Calculated properties

r2SCAN+rVV10 with HSE06 band edges run on Sr2MgBiSb (Cmc21), Li(Sr) center, at (0, 0.03, 0) on Wyckoff site 4a, growth optimized to form this defect finished: formation energy with Fermi level at valence band top (charge 0) = 1.31 eV, formation energy with Fermi level at valence band top (charge -1) = 1.33 eV
r2SCAN with HSE06 band edges run on Tb3Cu3Sb4 (I-43d), Sb(i) center, defect formation energy minimized over growth conditions (remark: further charges may be stable) finished: formation energy with Fermi level at valence band top (charge +3) = 3.24 eV, formation energy with Fermi level at valence band top (charge +1) = 3.06 eV, formation energy with Fermi level at valence band top (charge 0) = 3.63 eV
r2SCAN with HSE06 band edges run on Ag2W2O7 (P-1), Ag vacancy, site 2i at 0.22 0.83 0.54, in equilibrium with the phases into which the crystal would decompose (remark: further charges may be stable) finished: formation energy with Fermi level at valence band top (charge 0) = 1.51 eV, formation energy with Fermi level at valence band top (charge -1) = 2.06 eV
r2SCAN with HSE06 band edges run on Ba3Si4P6 (P21/m), Ge(P) center, Wyck. 2e, frac. coords 0.1 0.25 0.41, defect's lowest-energy growth limit finished: formation energy with Fermi level at valence band top (charge +1) = 0.92 eV, formation energy with Fermi level at valence band top (charge 0) = 0.96 eV, formation energy with Fermi level at valence band top (charge -1) = 1.67 eV